formula, space group, case, theory, remark, result, measured
hexagonal K5NaTe3, P-62m, -, GGA-PBE, -, mass density 2.462 g/cc; mean nearest-neighbour distance 3.297 Å; lattice constant a 9.628 Å; cell length c 5.052 Å; average Te-site bond length (first coordination sphere) 2.956 Å, -
ScLa2InO6, R3, -, r²SCAN, -, mass density 6.386 g/cc; mean nearest-neighbour distance 2.159 Å; lattice constant a 5.821 Å; cell length c 14.19 Å; average nearest-neighbor distance at the 6-coordinate La site 2.516 Å, -
orthorhombic CoMoSi4, Cmme, -, GGA-PBE, -, mass density 5.735 g/cc; mean nearest-neighbour distance 2.447 Å; lattice constant a 4.523 Å; cell length b 7.727 Å; cell length c 8.855 Å; average nearest-neighbor distance at the 10-coordinate Co site 2.559 Å, -
B1 zinc sulphide, -, -, GGA-PBEsol, -, mass density 5.125 g/cc; mean nearest-neighbour distance 2.509 Å; lattice constant a 5.017 Å; average nearest-neighbor distance at the 6-coordinate Zn site 2.509 Å, "ZnS (phase not stated): density = 4.088 g/cm³ (single crystal, 300 K)"
Cu2O, Pn-3m, +4.5% uniaxial strain along [110], GGA-PBEsol, -, mass density 6.210 g/cc; mean nearest-neighbour distance 1.841 Å; minimum distance from Cu to its nearest neighbors 1.840 Å; longest Cu bond length in the first coordination shell 1.844 Å; strain averaged over the two transverse directions -2.282 %, "unstrained Cu2O (cubic, Pn-3m): density = 6 g/cm³ (298 K)"
SrPbRu2O6, Fm-3m, -, GGA-PBE, -, mass density 7.825 g/cc; mean nearest-neighbour distance 2.153 Å; lattice constant a 7.954 Å; average nearest-neighbor distance at the 12-coordinate Pb site 2.812 Å, -
trigonal Zn6Te5O, P31m, -, r²SCAN, -, mass density 5.797 g/cc; mean nearest-neighbour distance 2.361 Å; lattice constant a 7.161 Å; cell length c 6.748 Å; average nearest-neighbor distance at the 4-coordinate O site 2.038 Å, -
tetragonal CaTi2Ga2, P4/nmm, -, GGA-PBEsol, -, mass density 4.510 g/cc; mean nearest-neighbour distance 2.699 Å; lattice constant a 4.662 Å; cell length c 9.327 Å; average Ga-site bond length (first coordination sphere) 2.781 Å, -
orthorhombic Na2SnAs2, Ibam, -, r²SCAN, -, mass density 3.711 g/cc; mean nearest-neighbour distance 2.741 Å; lattice constant a 7.222 Å; cell length b 11.29 Å; cell length c 6.902 Å; average nearest-neighbor distance at the 10-coordinate Na site 3.478 Å, -
tetragonal In2Ca2AsSb, P4mm, -, GGA-PBE, -, mass density 4.708 g/cc; mean nearest-neighbour distance 2.870 Å; lattice constant a 5.069 Å; cell length c 6.952 Å; average In-site bond length (first coordination sphere) 3.246 Å, -
trigonal GePbCSn, P3m1, -, GGA-PBEsol, -, mass density 7.700 g/cc; mean nearest-neighbour distance 2.422 Å; lattice constant a 3.578 Å; cell length c 15.97 Å; average Pb-site bond length (first coordination sphere) 2.262 Å, -
cubic hafnium silicate, F-43m, -, GGA-PBE, -, mass density 3.151 g/cc; mean nearest-neighbour distance 1.693 Å; lattice constant a 8.293 Å; average nearest-neighbor distance at the 4-coordinate Hf site 1.949 Å, "HfSiO4 (hafnon, zircon type, I41/amd): density = 6.976 g/cm³ (from X-ray cell)"
tetragonal niobium dioxide, I41/amd, -, GGA-PBE, -, mass density 5.755 g/cc; mean nearest-neighbour distance 2.018 Å; lattice constant a 4.034 Å; cell length c 8.860 Å; average nearest-neighbor distance at the 6-coordinate Nb site 2.065 Å, "NbO2 (tetragonal, I41/a): density = 5.9 g/cm³ (theoretical density)"
orthorhombic TiSi2O6, C222, -, LDA, -, mass density 2.423 g/cc; mean nearest-neighbour distance 1.624 Å; lattice constant a 5.094 Å; cell length b 9.328 Å; cell length c 5.769 Å; average nearest-neighbor distance at the 4-coordinate Ti site 1.785 Å, -
tetragonal YSc2GaN4, I4/mmm, -, GGA-PBEsol, -, mass density 5.414 g/cc; mean nearest-neighbour distance 2.173 Å; lattice constant a 4.601 Å; cell length c 8.825 Å; average nearest-neighbor distance at the 6-coordinate Ga site 2.229 Å, -
rhombohedral Ga2PBr, R3m, -, rev-vdW-DF2, -, mass density 3.909 g/cc; mean nearest-neighbour distance 2.520 Å; lattice constant a 3.904 Å; cell length c 24.17 Å; average nearest-neighbor distance at the 3-coordinate Br site 2.745 Å, -
tetragonal YAg2, I4/mmm, -, GGA-PBEsol, -, mass density 8.235 g/cc; mean nearest-neighbour distance 2.979 Å; lattice constant a 3.671 Å; cell length c 9.118 Å; average nearest-neighbor distance at the 10-coordinate Y site 3.022 Å, "a = 3.701, c = 9.201 Å (MoSi2 type)"
tetragonal BST50, P4/mmm, "P4/mmm chemical order, 67% hetero-pairs", GGA-PBEsol, "doubtful: the cells may differ in a second way, such as a distortion that only some of them made, so their differences needn't come from the stated change", mass density 5.671 g/cc; mean nearest-neighbour distance 2.129 Å, -
orthorhombic HfZrCr3N5, Imm2, -, GGA-PBE, -, mass density 8.016 g/cc; mean nearest-neighbour distance 2.126 Å; lattice constant a 3.110 Å; cell length b 4.393 Å; cell length c 15.04 Å; average nearest-neighbor distance at the 6-coordinate Cr site 2.148 Å, -
orthorhombic CSi2, Imma, -, GGA-PBEsol, -, mass density 2.703 g/cc; mean nearest-neighbour distance 2.013 Å; lattice constant a 3.121 Å; cell length b 3.600 Å; cell length c 14.92 Å; average nearest-neighbor distance at the 4-coordinate C site 1.917 Å, -
tetragonal HfSn3S8, I-42m, -, GGA-PBE, -, mass density 4.923 g/cc; mean nearest-neighbour distance 2.507 Å; lattice constant a 6.146 Å; cell length c 14.13 Å; average Sn-site bond length (first coordination sphere) 2.743 Å, -
rhombohedral SnC4, R3m, -, GGA-PBE, -, mass density 5.843 g/cc; mean nearest-neighbour distance 1.799 Å; lattice constant a 2.718 Å; cell length c 44.43 Å; average nearest-neighbor distance at the 4-coordinate Sn site 2.490 Å, -
orthorhombic InB6As7, Fmm2, -, PBE+D3(BJ), -, mass density 4.399 g/cc; mean nearest-neighbour distance 1.985 Å; lattice constant a 7.118 Å; cell length b 24.79 Å; cell length c 6.024 Å; average As-site bond length (first coordination sphere) 1.968 Å, -
trigonal NbMoS3Se, P3m1, -, PBE+D3(BJ), -, mass density 5.435 g/cc; mean nearest-neighbour distance 2.453 Å; lattice constant a 3.251 Å; cell length c 12.15 Å; average nearest-neighbor distance at the 6-coordinate Nb site 2.507 Å, -
WMo3S8, P-6m2, -, rev-vdW-DF2, -, mass density 5.636 g/cc; mean nearest-neighbour distance 2.411 Å; lattice constant a 3.168 Å; cell length c 24.68 Å; average nearest-neighbor distance at the 3-coordinate S site 2.411 Å, -
TiSn2Te6, P-3m1, -, PBE+D3(BJ), -, mass density 6.785 g/cc; mean nearest-neighbour distance 2.896 Å; lattice constant a 3.967 Å; cell length c 18.87 Å; average nearest-neighbor distance at the 3-coordinate Te site 2.901 Å, -
cubic HgSb3, Pm-3m, -, LDA, -, mass density 9.254 g/cc; mean nearest-neighbour distance 3.299 Å; lattice constant a 4.665 Å; average nearest-neighbor distance at the 12-coordinate Sb site 3.299 Å, -
1T-lithium titanium disulfide, P-3m1, -, GGA-PBEsol, -, mass density 3.235 g/cc; mean nearest-neighbour distance 2.465 Å; lattice constant a 3.384 Å; cell length c 6.157 Å; average nearest-neighbor distance at the 6-coordinate Ti site 2.443 Å, "a = 3.435, c = 6.18 Å (filled CdI2 type)"
rock salt tin monosulfide, -, -, GGA-PBEsol, -, mass density 5.292 g/cc; mean nearest-neighbour distance 2.871 Å; lattice constant a 5.741 Å; average nearest-neighbor distance at the 6-coordinate S site 2.871 Å, "a = 5.8 Å (NaCl type, 298 K); SnS (herzenbergite, Pnma): density = 5.22 g/cm³"
CuIn5Te8, C2, -, GGA-PBEsol, -, mass density 5.911 g/cc; mean nearest-neighbour distance 2.715 Å; lattice constant a 8.697 Å; cell length b 12.31 Å; cell length c 8.702 Å; cell angle beta (conventional cell) 90.17 deg, -
ZnSiN2, P-6m2, -, r²SCAN, -, mass density 4.354 g/cc; mean nearest-neighbour distance 1.806 Å; lattice constant a 3.129 Å; cell length c 5.465 Å; average nearest-neighbor distance at the 3-coordinate Zn site 1.806 Å, -
orthorhombic magnesium manganite, Fddd, -, GGA-PBE, -, mass density 4.206 g/cc; mean nearest-neighbour distance 1.932 Å; lattice constant a 8.057 Å; cell length b 8.155 Å; cell length c 9.526 Å; average nearest-neighbor distance at the 4-coordinate Mg site 1.991 Å, -